Task: estimate the BLYP result for CsIO3 in R3m (-2.4% biaxial strain in the (0001) plane).
Answer: average electron effective mass 0.58 m_0

Task: estimate the PBEsol result for Ag2BiSbO4 in C2.
Answer: average electron effective mass 0.75 m_0